| Compound | Symmetry | Case | Functional | Remark | Result |
|---|---|---|---|---|---|
| rutile GeO2 | P42/mnm | Al on Ge's site next to N on O's site, charge +4, C1 symmetry | r²SCAN | the defect has a further local mode, which wasn't calculated; further local modes may be missing | average distance between the defect N atom and 2 neighboring O atoms 1.269 Å; average distance between the defect Al atom and 3 neighboring O atoms 1.731 Å; total spin magnetic moment 0 Bohr magnetons |
| rutile SnO2 | P42/mnm | Al on Sn's site next to N on O's site, charge +4, C1 symmetry | HSE06 at r²SCAN's lattice | the defect has a further local mode, which wasn't calculated | average distance between the defect N atom and 2 neighboring O atoms 1.250 Å; average distance between the defect Al atom and 3 neighboring O atoms 1.759 Å |